Computed values

According to r²SCAN+rVV10, Gd(C2O4)Cl·3H2O [P21/c] has an elastic tensor component C11 of 74.8 GPa, an elastic tensor component C12 of 24.8 GPa, an elastic tensor component C13 of 38.8 GPa, an elastic tensor component C22 of 36.7 GPa, an elastic tensor component C23 of 25.3 GPa and an elastic tensor component C33 of 82.3 GPa.
According to r²SCAN+rVV10, Y3MnTe [P21/m] has an elastic tensor component C11 of 94.8 GPa, an elastic tensor component C12 of 37.6 GPa, an elastic tensor component C13 of 35.3 GPa, an elastic tensor component C22 of 95.5 GPa, an elastic tensor component C23 of 43.0 GPa and an elastic tensor component C33 of 93.5 GPa.